Simulation summary

| compound | symmetry | system | functional | remark | result |
|---|---|---|---|---|---|
| Y2HfP3 | I4/mmm | - | DFT (r2SCAN) | - | lattice constant a 3.905 Å; lattice constant c 16.48 Å; density 5.936 g/cm³; mean distance to the nearest neighbour 2.695 Å; shortest distance between two atoms 2.642 Å |
| Ti$_{3}$Co$_{2}$Cu$_{3}$ intermetallic | P$\bar{6}$2m | (10$\bar{1}$0) slab, 5.6 Å film | r2SCAN+rVV10 | - | work function 4.05 eV |
| La2Ni3AgSi4 | P-4m2 | neutral Si vacancy (site 2 of 3), 30-atom cell | DFT (r2SCAN) | - | density of states within about 0.4 eV of the Fermi level 0.561 states/eV per atom |
| Zr$_{2}$MoRh intermetallic | P4/mmm | substitutional W on the Mo site, 1 in 8 | MACE-MPA-0 (machine-learned potential) | - | substitution energy 0.34 eV |
| cesium rubidium calcium chloride (CsRbCaCl$_{4}$) | I4mm | (100) slab, 13.3 Å film | vdW-DF-C09 | - | electron affinity 1.01 eV |
| NaAg2Cl3 | I4/mmm | (100) surface, 3.9 Å film | HISS | - | electron affinity 3.00 eV |
| Mn$_{2}$Fe$_{5}$Co intermetallic | P$\bar{6}$m2 | (11$\bar{2}$0) slab, 3.7 Å film | MACE-MPA-0 (machine-learned potential) | - | surface energy 2.49 J/m2 |
| Nb$_{2}$W$_{2}$S$_{3}$Se$_{5}$ | Pm | substitutional As on the Se site (site 1 of 5), 1 in 10 | HISS | - | density of states within about 0.4 eV of the Fermi level 0.283 states/eV per atom |
| Ca2Cu4GeAs3 | C222 | Sb substituting for As (4-fold site), 1 in 9 | DFT-PBEsol | - | density of states within about 0.4 eV of the Fermi level 0.266 states/eV per atom |
| La2RuNi3As4 | C222 | Ga substituting for As (site 2 of 3), 1 in 12 | DFT (r2SCAN) | - | lattice constant a 5.948 Å; lattice constant b 5.959 Å; lattice constant c 9.753 Å; mean distance from the doped site to its 4 nearest neighbours 2.422 Å; change in volume per atom -0.316 % |
| calcium copper oxide (Ca$_{2}$CuO$_{3}$) | Immm | substitutional P on the O site (next to 2 Cu), 1 in 15 | DFT-PBEsol | - | density of states within about 0.4 eV of the Fermi level 0.213 states/eV per atom |
| magnesium zirconium nitride (MgZrN$_{2}$) | Pnma | (001) slab, 11.1 Å film | hybrid DFT (HSE06) | - | electron affinity 1.65 eV |
| CaRuNiSi2 | I-4m2 | (100) surface, 5.9 Å film | DFT-PBEsol | - | surface energy 1.88 J/m2 |
| Nb$_{2}$W$_{2}$S$_{7}$Se | P3m1 | substitutional Sb on the S site (site 7 of 7), 14.3% Sb | r2SCAN+D3(BJ) | - | density of states within about 0.4 eV of the Fermi level 0.298 states/eV per atom |
| magnesium copper tin sulfide (MgCuSnS$_{4}$) | Imma | substitutional Zn on the Mg site, 1 in 4 | DFT (r2SCAN) | - | substitution energy 1.67 eV |
| Ga6PAs5 | P-4m2 | neutral Ga-on-As antisite (site 3 of 3), 24-atom cell, from the pure elements | DFT (r2SCAN) | - | defect formation energy 2.29 eV |
| SnSi$_{6}$CGe$_{6}$ | Cm | - | HISS | - | density of states within about 0.4 eV of the Fermi level 0.033 states/eV per atom |
| PbCd4Te5 | Imm2 | (100) surface, 9.2 Å film | vdW-DF3-opt2 | doubtful: it includes the strain energy of another functional's geometry | surface energy 0.29 J/m2 |
| Ag3SeF2 | Immm | (010) surface, 5.2 Å film | TM | - | density of states within about 0.2 eV of the Fermi level 0.261 states/eV per atom |
| (100)-oriented Li$_{2}$BaSiTe$_{4}$ surface | I$\bar{4}$2m | 11.2 Å film | DFT (LDA) | - | electron affinity 4.40 eV |
| Cu$_{4}$Al$_{2}$InBS$_{8}$ | C2 | - | PET-OMAD-S (machine-learned potential) | - | energy of formation -0.61 eV/atom |
| ordered ZnS$_{0.75}$Te$_{0.25}$ | Cm | neutral Te vacancy (site 1 of 2), 32-atom cell | DFT-PBEsol | - | calculated widest gap near the Fermi level 0.965 eV; calculated gap between filled and empty levels 0.965 eV |
| Mg$_{3}$ZnAl$_{3}$ intermetallic | P6$_{3}$/m | substitutional Hg on the Al site, 1 in 12 | DFT (r2SCAN) | - | lattice constant a 7.938 Å; lattice constant c 4.733 Å; mean distance from the doped site to its 12 nearest neighbours 2.972 Å; change in volume per atom 1.030 % |
| Cu3Au-type Ni$_{3}$In | - | substitutional Pt on the Ni site, 1 in 24 | SevenNet-0 (machine-learned potential) | - | substitution energy -0.46 eV |